Calculated properties

* CuAl in C2/m, randomly placed Al vacancies, 6.0 per 100 lattice sites, or 12% of the Al sites: GGA-PBEsol root-mean-square displacement of the atoms from their lattice sites 0.13 Å, largest principal strain against the perfect crystal at equal volume (in any cell, uncertain by up to 2 points) 2.0 %